Q: What does DD-r2SCANH with spin-orbit coupling give for Al2B6MgO18Sr5 (space group R-3)?
A: The minimum direct energy gap less the fundamental gap with the dielectric-dependent hybrid DD-r²SCANH is 0.00 eV.